First-principles data

low-density amorphous InGaZnO4 (4.75 g/cm³), Ga atom (neighbours O at 1.83, 1.84 and 1.85 Å; H at 1.59 Å; nearest metal Zn at 2.96 Å; 1.59 Å from the defect) at an O vacancy holding one H (charge -1; as H on metal; the missing O was bonded to 1 In, 2 Ga and 1 Zn; nearest metals Ga at 1.9 Å, Ga at 2.2 Å, In at 2.3 Å, Ga at 2.9 Å and Zn at 3.0 Å) by HSE06 ΔSCF on r²SCAN geometries (remark: not checked against measurements; a learned potential made the glass; metals trap two of the electrons, and in HSE06 such forms are almost never as stable as charge +1; without the cell's charged background, about 0.2 eV higher per unit of positive charge) → Ga 2p BE shift vs. mean Ga BE of the defect-free film -0.38 eV
amorphous form of Ga2O3, Ga atom (with a share of the trapped electrons; neighbours O at 1.95, 1.97 and 1.98 Å; nearest metal Ga at 2.46 Å; 2.45 Å from the defect) at an O vacancy holding one H (charge -1; as H on metal; the missing O was bonded to 3 Ga; nearest metals Ga at 1.7 Å, Ga at 1.8 Å, Ga at 2.5 Å, Ga at 3.0 Å and Ga at 3.7 Å) by LAK ΔSCF on r²SCAN geometries (remark: not checked against measurements; a learned potential made the glass; metals trap two of the electrons, and in HSE06 such forms are almost never as stable as charge +1; without the cell's charged background, about 0.2 eV higher per unit of positive charge) → Ga 2p BE shift vs. mean Ga BE of the defect-free film -0.08 eV